Calculated properties

1. amorphous Ga-Zn oxide (Ga:Zn = 1:2), O atom (bonded to 1 Ga and 2 Zn; 3.89 Å from the defect) at an O vacancy holding one H (charge +1; as H on metal; the missing O was bonded to 2 Ga and 1 Zn; nearest metals Ga at 1.7 Å, Zn at 2.9 Å, Ga at 3.0 Å, Zn at 3.4 Å and Zn at 3.4 Å): HSE06 on r2SCAN geometries (remark: such values missed their lab check; a learned potential made the glass) C_Q(¹⁷O) 5.28 MHz
2. single Cu adatom on Cu(110) at −3% biaxial strain: transition-state theory on RPBE with r2SCAN+rVV10's prefactor (remark: not checked against measurements; the prefactor is assumed, and may be tenfold off) single-path hopping rate in the most favourable direction at 25 °C 1.4e+09 s⁻¹, single-path hopping rate in the most favourable direction at 100 °C 6.9e+09 s⁻¹, single-path hopping rate in the most favourable direction at 250 °C 4.3e+10 s⁻¹, single-path hopping rate in the most favourable direction at 400 °C 1.2e+11 s⁻¹
3. free pair of neutral nitrogen and silicon atoms, classical trajectories on the repulsive branch of the lowest potential curve found, at the stated c.m. energy: scalar-relativistic PBE0 (remark: not checked against measurements; the basis may hold a barely bound electron too tightly) σ_m at 3000 eV 0.156 Å²
4. wurtzite GaN with Ti on 12.5% of the cation sites and compensating vacancies on 4.17% of the cation sites, stress-free, one quasi-random Ga40Ti6N48 cell, uniform polarization reversal through the layered hexagonal structure: r2SCAN+rVV10 volume per cation site (TS) 22.04 Å^3, transition-state c/a ratio 1.387, calculated bandgap energy (at the transition state) 1.80 eV
5. gas-phase dissociative ionization e⁻ + TiCl4(NMe3) → TiCl4⁺ + NMe3 + 2 e⁻: B2GP-PLYP-D3(BJ)//ωB97X-D3(BJ) (remark: not checked against measurements) minimum energy thermochemically required for the reaction at 0 K 12.08 eV
6. low-density a-InGaZnO4 (ρ = 5.24 g/cm³), O atom (neighbours Zn at 1.90 Å (which has 4 O), In at 2.08 Å (4 O), In at 2.18 Å (5 O); 2.62 Å from the defect) at interstitial H (charge -1; as H on metal; nearest metals In at 1.9 Å, In at 2.1 Å, Ga at 3.1 Å, Ga at 3.1 Å and Zn at 3.4 Å): r2SCAN ΔSCF (remark: not checked against measurements; a learned potential made the glass; usually not the lowest form at this charge; without the cell's charged background, about 0.2 eV higher per unit of positive charge) XPS chemical shift ΔE_b of the O 1s level relative to its mean in the defect-free film -1.04 eV
7. a-InGaZnO (In:Ga:Zn = 4:2:3), In atom (with a share of the trapped electrons; neighbours O at 2.17, 2.21 and 2.27 Å; nearest metal In at 2.89 Å; 3.73 Å from the defect) at interstitial H (charge -1; as a hydroxyl; nearest metals Zn at 2.4 Å, Zn at 2.4 Å, Ga at 2.5 Å, Zn at 2.6 Å and Ga at 2.8 Å): r²SCAN (remark: such values missed their lab check, which had only other elements; a learned potential made the glass; it may ionize in a larger cell; metals trap two of the electrons, and in HSE06 such forms are almost never as stable as charge +1) quadrupole coupling constant C_Q of ¹¹⁵In 308 MHz, EFG asymmetry parameter η 0.57
8. a-InGaZnO (In:Ga:Zn = 1:3:6), O atom (neighbours Ga at 1.83 Å (which has 4 O), Ga at 1.85 Å (4 O), Ga at 2.05 Å (6 O)), quenched, defect-free, sample ID 3, 1 eV broadening applied, energy calibrant: measured ZnO peak: LAK with a full core hole on r2SCAN geometries (remark: not checked against measurements; a learned potential made the glass) σ_peak (O K-edge absorption, 1st of 2 peaks) 1.15 Mb, X-ray absorption cross-section σ at the 2nd of 2 O K-edge peaks 0.93 Mb